Calculated properties

surface-hydroxylated m-ZrO2(-111) (4.5 OH_br/nm²), surface Zr atom (bonded to 6 O, and to N of the adsorbate; 1.3 Å below the adsorbate-free surface's top heavy atom) beside the adsorbed product of the step O-H* + O-Zr(C5H5)(NMe2)2* → (O)2Zr(C5H5)(NMe2)* + HNMe2 (earlier: ZrCp(NMe2)3 binds at O-H and loses NMe2 as HNMe2), surface coverage 0.75 nm⁻² / r2SCAN+rVV10 (remark: the product may have lower forms) / shortest bond length Zr-O 2.08 Å / longest bond length Zr-O 2.25 Å / bond length Zr-N (to the adsorbate) 2.40 Å